Simulation summary

Task: estimate the DFT-HSE06 result for extra Si atom at an interstitial site near the SiO2/Si3N4 interface (depth 2.3 Å in amorphous Si3N4 measured from interface 1, bonds to 2 N in the +2 charge state and to 1 N and 3 Si in the -2 state) (remark: one site in one model; includes a wider rearrangement of the stack; this method missed its lab check; includes rebonding).
Answer: vertical trap level ET − EV(a-Si3N4) for charge -1 → 0 1.86 eV, Franck-Condon shift in the final state of the -1 → 0 charge transition 1.17 eV and total mass-weighted displacement, 0/-1 9.0 amu^½ Å